Simulation summary

When the band of the Hf-N stretch of N bonded to two C and Hf (mixed with the rock of CH3 bonded to C; the higher in wavenumber of 2 such; one mode per cell) at the reacting site before the step O-H* + (O)2Hf(NEtMe)2* → (O)3Hf(NEtMe)* + HNEtMe (earlier: Hf(NEtMe)4 binds at O-H and loses NEtMe as HNEtMe, then the grafted group loses NEtMe as HNEtMe to another O-H) on a-SiO2 with 4.1 surface OH sites per nm² (simulation cell of 1.5 nm²) is calculated with PBEsol (remark: one small patch, and a learned potential made the glass), the mean bond distance of the stretching bonds is 1.982 Å.
We ran r2SCAN with half a core hole on an O atom (neighbours In at 2.06 Å (which has 5 O), In at 2.17 Å (6 O), In at 2.25 Å (6 O), In at 2.30 Å (5 O)) in a-In-Zn-O (cation ratio In:Zn = 2:1) (quenched structure 7, no defects, broadening of 1 eV, energy axis shifted so the ZnO peak matches experiment) (remark: such values missed their lab check; a learned potential made the glass) and found that its O K-edge XANES onset energy at σ = 0.25 Mb is 531.49 eV, its E_centroid (O K-edge XAS, 528–548 eV) is 538.56 eV, its O K-edge XAS peak position (1st of 4 peaks) is 533.4 eV, its energy of the 2nd of 4 maxima in the oxygen K-edge X-ray absorption spectrum is 538.4 eV, its photon energy at the 3rd of 4 O K-edge absorption maxima is 541.2 eV and its location of the 4th of 4 maxima in the O K-edge absorption cross-section is 544.9 eV.
We ran r2SCAN on an O atom (bonded to 1 In, 1 Ga and 2 Zn at 1.84 to 2.54 Å) in amorphous In-Ga-Zn oxide (In:Ga:Zn = 2:1:3) (defect-free, quenched sample 3) (remark: such values missed their lab check; a learned potential made the glass) and found that its NQCC C_Q for ¹⁷O is 2.99 MHz and its asymmetry parameter of the nuclear quadrupole interaction is 0.47.
We ran LAK with a full core hole on r2SCAN geometries on an O atom (of a hydroxyl; neighbours Zn at 2.00 Å (which has 4 O), In at 2.17 Å (6 O), In at 2.24 Å (6 O); H at 1.020 Å; 1.02 Å from the defect) at interstitial H (charge +1; as a hydroxyl; nearest metals Zn at 2.3 Å, Zn at 2.4 Å, In at 2.4 Å, Zn at 2.4 Å and In at 2.8 Å) in amorphous In-Zn oxide (In:Zn = 1:2) (1 eV broadening, energy scale calibrated to ZnO's measured peak) (remark: not checked against measurements; a learned potential made the glass) and found that its maximum cross-section σ_max of the 1st of 2 O K-edge absorption peaks is 0.76 Mb and its O K-edge XANES peak height (absolute cross section, 2nd of 2 peaks) is 1.61 Mb.
When ML NbOI2 (NbOI2 structure) (+4% along the metal-oxygen chain axis, halogen-bridged axis held at its value, relaxed from the polar configuration) is calculated with r2SCAN (remark: the same calculation in r2SCAN+rVV10 missed its lab check), the polar displacement of the metals along the metal-oxygen chain axis is 0.261 Å.
When cubic ZnS (F-43m) with a 3.12% Al fraction on the Zn sublattice (8.0×10²⁰ cm⁻³) (periodically repeated neutral dopants, lattice constants fixed at the undoped r2SCAN values, no SOC) is calculated with r2SCAN (remark: not checked against measurements; the sampled k-points may miss some valleys), the E_F − E_CBM of the pure host at equal electron concentration with a homogeneous compensating background charge is 1.013 eV.
When the aqueous equilibrium [Pb(C3H4N2)(H2O)3]²⁺ + C3H4N2 ⇌ [Pb(C3H4N2)2(H2O)2]²⁺ + H2O (ligand, in any protonation state: imidazole) is calculated with ωB97M-V/SMD//B3LYP-D4 with no outer waters (remark: this method missed its lab check; the method's mean absolute error on like measurements is 9.3 log units), the common logarithm of the equilibrium binding constant at 25 °C is 1.1 and the standard Gibbs free energy change for the reaction at 25 °C is -6.1 kJ mol⁻¹.
When magnesium impurity atoms dissolved in molybdenum nitride MoN (Pnma, No. 62) (chemical-potential range limited by precipitation of the pure elements or by vacancies forming spontaneously, without other compounds as competing phases) is calculated with RPBE on r2SCAN geometries (remark: not checked against measurements; the perfect host can distort, which makes this less sure; this route is in doubt), the equilibrium interstitial diffusion activation energy Q in the Mo-rich limit, measured from its lowest-energy site is 9.47 eV and the equilibrium interstitial diffusion activation energy Q in the N-rich limit, measured from its lowest-energy site is 9.91 eV.
We ran HSE06 on r2SCAN+rVV10 geometries on an O vacancy at the 180° domain boundary on the (010) plane in polar Pca2₁ HfO2 (with the tetragonal pattern kept and the polar layers in register, at -2% biaxial strain across the polar axis, charge +2, defect at (0.25, 0.75, 0.25) of the non-polar parent's cell, 3-fold O site, one defect per 52 Å² of wall, wall moving with oxygen staying in its cation tetrahedron) (remark: not checked against measurements; the periodic cell distorts the wall's potential step; the wall slides freely from some places; uncorrected for its images' field, which can attract the wall) and found that its overall activation energy for the domain wall to cross the defect, easier direction is 0.852 eV and its overall energy barrier for the domain wall to pass the defect, harder direction is 0.893 eV.
When O3 adsorbed on the clean Re(0001) surface (coverage 0.95 per nm², reacted: split into 3 × O (on Re), 2 O-O bonds opened) is calculated with r2SCAN+rVV10 (remark: this method missed its lab check; other products may be lower), the ΔE_ads, reactive, from the gas phase (exothermic < 0) is -13.08 eV.
We ran transition-state theory with Eckart tunneling on PW6B95-D3(BJ)//ωB97X-D3(BJ) on gas-phase H2 activation by CoH(PF3)3 through oxidative addition to yield CoH3(PF3)3 (remark: the same calculation in ωB97M-V missed its lab check on rates; in ωB97M-V at 300 °C it's limited by collisions, so only an upper bound; overstated, as the saddle lies below the reactants; may be far slower at low pressure) and found that its log10 k at 100 °C (high-pressure limit, k in cm³ molecule⁻¹ s⁻¹) is -8.8, its log10 k at 200 °C (high-pressure limit, k in cm³ molecule⁻¹ s⁻¹) is -8.8, its log10 k at 300 °C (high-pressure limit, k in cm³ molecule⁻¹ s⁻¹) is -8.8 and its log10 k at 400 °C (high-pressure limit, k in cm³ molecule⁻¹ s⁻¹) is -9.0.
When SiH2Cl/NiSi2(111) (Si termination, PF3 precoverage 1.7 nm⁻²) (A = 1.15 nm²) is calculated with optB88-vdW//rev-vdW-DF2 (remark: the same calculation in rev-vdW-DF2 missed its lab check on clean surfaces; an adsorbed state may be short-lived), the ΔE_form with SiH4, HCl and H2 gases as the energy reference is -1.73 eV and the adsorption energy penalty vs. the clean surface (positive = weaker binding) is -0.14 eV.
When a Ga atom (bonded to 4 O; 3.07 Å from the defect) (the higher in shift of 2 such) at an O vacancy (charge +2; the missing O was bonded to 2 Ga and 1 Zn; nearest metals Ga at 1.8 Å, Zn at 2.3 Å, Ga at 2.4 Å, Ga at 3.1 Å and Ga at 3.1 Å) in a-Ga-Zn-O (cation ratio Ga:Zn = 2:1) is calculated with r2SCAN (remark: not checked against measurements; a learned potential made the glass; without the cell's charged background, about 0.2 eV higher per unit of positive charge; with the core hole its sign may differ), the Ga 1s binding energy shift in the initial-state approximation, relative to the Ga mean in the pristine film is 0.29 eV and the Ga 1s BE shift (initial state only, same atom, defective minus pristine) is 0.22 eV.
We ran PBEsol on r2SCAN geometries on a bismuth atom occupying a vanadium lattice site (Bi_V) in vanadium nitride V2N (P-31m, No. 162) (chemical-potential range limited by precipitation of the pure elements or by vacancies forming spontaneously, without other compounds as competing phases) (remark: not checked against measurements) and found that its heat of solution of bulk bismuth at the V-rich limit is 6.51 eV and its heat of solution of bulk bismuth at the N-rich limit is 4.82 eV.
We ran HSE06 on r2SCAN geometries on an O atom (bonded to 2 Ga and 1 Zn; 2.99 Å from the defect) at an O vacancy holding one H (charge +1; as H on metal; the missing O was bonded to 3 Ga; nearest metals Ga at 1.8 Å, Ga at 2.1 Å, Ga at 2.9 Å, Ga at 3.1 Å and Ga at 3.7 Å) in a-Ga-Zn-O (cation ratio Ga:Zn = 5:1) (remark: such values missed their lab check; a learned potential made the glass; includes a lasting rearrangement of the glass) and found that its NQCC C_Q for ¹⁷O is 4.88 MHz.
We ran HSE06 on a defect pair of an indium vacancy defect and a hafnium atom occupying an indium lattice site (Vac_In–Hf_In) in c-In2O3 (charge -1, spin 1/2, on the In site with 6 O at a mean 2.18 Å and the In site with 6 O at a mean 2.19 Å, about C1 symmetry, nucleus: O with 4 In at 2.14 to 2.27 Å, 2.67 Å from the atom with the most spin) (remark: this charge is never the stable one) and found that its isotropic ¹⁷O HFCC is -3.81 MHz, its ¹⁷O anisotropic hfi parameter (A∥ − a)/2 is -7.41 MHz, its quadrupolar coupling constant χ of oxygen-17 is 1.66 MHz, its nuclear quadrupole coupling asymmetry η is 0.82, its atomic spin population (Voronoi partitioning) is 0.038 electrons and its site-projected net spin of s character (PAW sphere) is 0.001 electrons.
We ran PBEsol on r2SCAN geometries on yttrium at a substitutional site (Y_Au) in Au (Fm-3m, No. 225) (remark: not checked against measurements) and found that its E_sol(Y) vs. bulk Y is -2.65 eV.
When polar orthorhombic (Pca21) Hf0.5Zr0.5O2 with Y on 6.25% of the cation sites and Ta on 6.25% of the cation sites (Hf14Zr14Y2Ta2O64 SQS (one configuration), (001) film strained biaxially by +2%, collective polarization reversal, anions crossing the cation planes, Pbcm-mediated) is calculated with PBEsol (remark: the same calculation in r2SCAN+rVV10 missed its lab check; real films switch at far lower fields), the intrinsic coercive field from the maximum slope of the switching path, forward is 15.7 MV/cm and the intrinsic E_c from the steepest slope of the path (backward) is 15.5 MV/cm.
We ran HSE06 ΔSCF on r2SCAN+rVV10 geometries on a surface Si atom (bonded to O and 2 Ge, and to O of the adsorbate; 1.2 Å below the adsorbate-free surface's top heavy atom) beside adsorbed atomic O on (OH + H)/Si0.5Ge0.5(100) (Si–OH and Ge–H on each dimer, alternate sides of the row) (coverage 0.82 × 10¹⁴ cm⁻²) (remark: one random arrangement of the alloy; a bond of the surface opens) and found that its Si 2p3/2 binding energy (referenced to the vacuum level of the adsorbate-free surface, calibrated to one measured line) is 105.35 eV and its Si 2p3/2 binding energy shift relative to the substrate peak is 1.61 eV.
We ran ωB97M-V//r2SCAN+rVV10 on NH2 adsorbate on the clean (110) face of rutile-structured SnO2 (molecular adsorbate, areal density 0.78 nm⁻²) (remark: not checked against measurements; depends on the slab's thickness) and found that its ΔE_ads (negative means binding) is -1.69 eV.
We ran harmonic transition-state theory on rev-vdW-DF2 on the reaction RuCl4* + Si* → RuCl3* + SiCl* on Ru/Si-terminated CsCl-type RuSi(110) precovered with 14.4 Si per nm² (A = 0.97 nm²) (remark: this method missed its lab check on clean surfaces' barriers; the surface itself rearranges; the layer rearranges into a higher form than its reference, and a lower one may exist; an adsorbed state may be short-lived; only an estimate, as no saddle converged) and found that its log10(k_rev/s⁻¹) at 300 °C, per site at unit coverages is -26.4.
We ran r2SCAN on Na at the Σ5 (210)[001] symmetric tilt grain boundary in bcc Mo (substituting on the most compressed Mo site, one solute atom per 0.89 nm²) (remark: this method missed its lab check) and found that its dopant or impurity segregation energy, bulk Mo substitutional site as zero (negative if trapped) is -0.20 eV.
When a Sn atom (in C6H18N3Sn; bonded to 3 N, and to 2 O of the surface) of the adsorbed product of the step Sn(NMe2)4 → Sn(NMe2)3* + NMe2* on bare wurtzite ZnO(10-10) surface (coverage 0.75 × 10¹⁴ cm⁻²) is calculated with HSE06 ΔSCF on r2SCAN+rVV10 geometries (remark: not checked against measurements; the product may have lower forms), the Sn 3d5/2 binding energy shift with respect to the Sn atom bonded to 4 N in Sn(NMe2)4 vapour is 0.73 eV.
When an ordered monolayer of the thiol C8H18S (R-SH → RS* + ½ H2, R = octyl) on bare RuAl(110) (5.32 molecules per nm², 2 per cell) is calculated with BEEF-vdW on rev-vdW-DF2 geometries (remark: not checked against measurements; r2SCAN+rVV10's magnetism here may be an artefact), the energy change per molecule on reaction of the gas with the uncoated surface (negative if energy is released) is -2.08 eV and the work function of the bare surface is 4.91 eV.
When the solute Au on the (111) surface of Cu (Fm-3m) (unreconstructed, with the A step (close-packed, with a square microfacet), on the vicinal (557) surface with terraces 12.4 Å wide, one Au per 7.6 Å of step, with Au as an adatom on the terrace, in an fcc hollow) is calculated with PBEsol, the perpendicular distance d_⊥ above the bulk-terminated terrace is 1.95 Å and the nearest Au–Cu separation is 2.49 Å.
We ran r2SCAN+rVV10 on polar orthorhombic (Pca21) Hf0.5Zr0.5O2 (Hf16Zr16O64 SQS supercell, one configuration, matched to the polar phase's (011) plane at -2% biaxial strain, own lowest-energy orientation) (remark: not checked against measurements) and found that its ΔE vs. polar Pca21 film is 0.0 meV per formula unit.
When silicon-doped c-BN (F-43m) (Si on 1.56% of N sites, 1.3×10²¹ Si atoms per cm³) (neutral dopants in a periodic supercell, lattice constants fixed at the undoped r2SCAN values, 3m site symmetry, without SOC) is calculated with r2SCAN (remark: not checked against measurements; another form is close in energy, and other methods may prefer it), the calculated mean energy of the second-lowest minority-spin Si p level in the gap (above the valence band edge) is 2.65 eV, the calculated bottom of the second-lowest minority-spin Si p level in the gap (above the valence band edge) is 2.51 eV, the calculated top of the second-lowest minority-spin Si p level in the gap (above the valence band edge) is 2.87 eV, the filling of the second-lowest minority-spin Si p level in the gap is 0.0 % and the share on Si of the second-lowest minority-spin Si p level in the gap is 27 %.
When the oxidation of the In–P bond in the InP cluster model In(OH)2(H2O)-PH2 by Br2 in aqueous solution (extra explicit H2O: 3, etchant: 1 mol/L, reaction type: multistep oxidation) is calculated with LC-ωPBE-D3(BJ)/SMD//B3LYP-D4 (remark: this method missed its lab check; includes the metal's uptake of water; the metal may hold too few waters), the Gibbs free energy of association of the separated reactants into the reactant complex at 25 °C is 6.4 kJ mol⁻¹, the G_rel(INT1), separated-reactant reference, intact bond and no new group other than water on the metal after the oxidant splits, 25 °C is -166.0 kJ mol⁻¹, the ΔG of INT2 relative to the separated reactants (bond intact, oxidant cleaved, no new non-water ligand on the metal, 25 °C) is -176.4 kJ mol⁻¹, the G_rel of the 3rd TS (In-P bond-breaking step, T = 25 °C, zero at isolated reactants) is -165.8 kJ mol⁻¹ and the Gibbs free energy change from the separated reactants to the product complex at 25 °C is -280.9 kJ mol⁻¹.
When free-standing GeO2(001) (α-PbO2-type parent phase, Pbcn, No. 60, thickness of 6 cation layers) (indexed using lattice parameters 4.3, 5.3 and 4.8 Å, 2×1 simulation cell, 2 HF per 46 Å² added to each of the two surfaces) is calculated with one-shot HSE06 on r2SCAN+rVV10 orbitals and geometries (remark: not checked against measurements), the surface energy σ (mean of both faces, relative to the crystal and free HF at 0 K) is 0.30 J/m2, the 0 K formation energy E_f relative to bulk rutile (P42/mnm) and HF(g) is 187.7 meV per cation, the ΔE_bulk of the parent crystal vs. rutile (P42/mnm) is 115 meV per cation and the [E(slab + n HF) − E(bare slab) − n E(HF)]/n is -1.297 eV.
We ran r2SCAN on r2SCAN+rVV10 geometries on a surface O atom (bonded to H and Ta, and to Al of the adsorbate; 0.8 Å below the adsorbate-free surface's top heavy atom; one of 2 alike) beside the adsorbed product of the step O-H* + AlMe2Cl → O-AlMeCl* + CH4 on amorphous Ta2O5 with 4.7 OH per nm² (coverage 0.79 per nm²) (remark: one small patch, and a learned potential made the glass; the surface is metastable, as it has a lower form; the product may have lower forms) and found that its atoms-in-molecules (AIM) charge on O in the ground state is -1.38 e, its Bader charge on O in the core-hole state, including the charge of the hole is -0.83 e and its spread of the O 1s initial-state shifts across like atoms (highest minus lowest) is 0.16 eV.
When W (Pm-3n, No. 223) (A15-type structure, tensile axis [100], uniaxial stress state) is calculated with RPBE, the true axial stress σ_t under 1% tensile strain is 5.06 GPa, the true axial stress σ_t under 2.5% tensile strain is 11.9 GPa, the true axial stress σ_t under 5% tensile strain is 21.5 GPa, the true axial stress σ_t under 7.5% tensile strain is 28.9 GPa, the true axial stress σ_t under 10% tensile strain is 33.9 GPa and the true axial stress σ_t under 12.5% tensile strain is 36.7 GPa.
When the etch step HBr(g) → Br (on 1 Ti) + H (on 1 O), with the surface's Ti-O parted (HBr splitting its H-Br bond, starting over Ti and O) on pristine (001) facet of anatase TiO2 (cell area 1.28 nm²) is calculated with ωB97M-V//r2SCAN+rVV10 (remark: not checked against measurements; the surface is metastable, as it has a lower form), the ΔE from the separated reactants to the product is -2.20 eV.